Calculated properties

Calculations on a nanosheet of Al4Te2SeS with r²SCAN (remark: doubtful) yield a conduction band minimum below the vacuum level of 3.68 eV.